First-principles data

Calculations on CaPbTe2 (space group R-3m, rhombohedral) with PBEsol yield a softest optical mode frequency at q = 0 (negative if unstable) of 60.27 cm⁻¹, an ε∞ (isotropic average) of 11.02, an average lattice thermal conductivity at 300 K of 2.385 W/m·K, a lattice thermal conductivity in the c direction at 300 K of 2.431 W/m·K, an average κL at 300 K (isotopically pure) of 2.406 W/m·K and a mean long-wavelength refractive index of 3.319. Calculations on YLiSSe (space group Cmm2) with HSE06 yield a softest optical mode frequency at q = 0 (negative if unstable) of 38.95 cm⁻¹. With r2SCAN, we obtain for GdAsO4 (space group I4_1/amd, tetragonal) a softest optical mode frequency at q = 0 (negative if unstable) of 89.07 cm⁻¹. Calculations on ordered Cd0.75Zn0.25S0.75Se0.25 (space group P3m1, trigonal) with LDA yield a softest optical mode frequency at q = 0 (negative if unstable) of 29.57 cm⁻¹.